DFT results

Ca2CoBiO6 (C2/m) was studied in r2SCAN, where its mean distance from the Co site to its 6 nearest neighbours equals 1.925 Å.
Within r2SCAN, TlCoCrO6 (P312) (on the lattice of TlIrCrO6) is found to have a mean distance from the Co site to its 6 nearest neighbours of 1.895 Å.
H4CoO2F2 (C2/m) was studied in r2SCAN+rVV10, where its mean distance from the Co site to its 6 nearest neighbours equals 2.051 Å.
CoTi2Te4 (C2/m) was studied in r2SCAN, where its mean distance from the Co site to its 6 nearest neighbours equals 2.628 Å.
Within r2SCAN, Co2Se3 (P21/m) is found to have a mean distance from the Co site to its 6 nearest neighbours of 2.395 Å.